Formula  Space group  Functional  Volume-specific absorption cross-section σ_abs/V of a small sphere in H₂O (400–700 nm) [μm²/μm³]  Volume-specific absorption cross-section σ_abs/V of a small sphere in H₂O (700–1350 nm) [μm²/μm³]
Au3Mg6Sr2  #189  r²SCAN  28  2.7
Mo3Ta  #71  r²SCAN  9.8  4.0
Au2NdSi2  #139  r²SCAN  13  6.1
GaLaRu  #12  r²SCAN  15  6.4
AuMg4Sn  #166  r²SCAN  18  6.4
S2SeTe3Y6  #12  r2SCAN+rVV10  29  8.4
ZrCu  P21/m  r²SCAN  19  4.5
FeCoPdPt  I-4m2  r²SCAN  12  4.1
AuIn6Ge2  P-62m  r²SCAN  6.5  1.9
Ca2Au3ZnAl4  P-4m2  r²SCAN  25  4.6
Ni3Si  Pm-3m  r²SCAN  16  2.2
Al2FeRh  #139  r²SCAN  19  3.9
Al3Dy  #166  r²SCAN  10  4.2
Ga4Ru3Sc  #51  r²SCAN  16  5.4
Al2IrSr  #63  r²SCAN  29  6.4
AlIr3La2  #166  r²SCAN  12  4.6
GaLa2Pd4Sn  #164  r²SCAN  23  7.4
Nb3V8W  #156  r²SCAN  9.4  2.8
In6MgZr5  #12  r²SCAN  13  5.7
Pd2Pt5Zr  #69  r²SCAN  12  2.9
AlPdZr4  #97  r²SCAN  17  4.2
TaNiIrZn  F-43m  r²SCAN  8.9  5.5
Al2Ga2Mg  #139  r²SCAN  4.7  6.3
Mg5Ni2Y4  #10  r²SCAN  24  5.6